First-principles data

Crystal	Space group	Theory	Remark	Result
SrRhFeB2	I-4m2, no. 119	HISS	-	calculated Eg 0.00 eV
RhSn2	I4/mcm, no. 140	MACE-MPA-0 (machine-learned potential)	-	lowest optical phonon frequency at Γ (imaginary shown as negative) 83.76 1/cm
WPt2Ni	P4/mmm, no. 123	r²SCAN	-	lattice constant a 3.837 Å; lattice constant c 3.878 Å; theoretical density 18.40 g/cm^3; mean nearest-neighbour distance 2.714 Å; average bond length from Pt to its 12 closest atoms 2.723 Å
La2SbAs	R-3m, no. 166	PET-OMAD-S (machine-learned potential)	without LO-TO splitting	highest-frequency Γ mode without LO–TO splitting 172 1/cm
Cd3HgS4	P-43m	AM05	-	formation enthalpy -0.53 eV per atom
Al5P4Sb	I-4, no. 82	GFN1-xTB (tight binding)	-	elastic Debye temperature θD 406.8 K
SrMgAg2Ga2	P-3m1, no. 164	MS0	-	calculated Eg 0.00 eV
CaZnAl	C2/m, no. 12	N12	-	formation enthalpy -0.26 eV per atom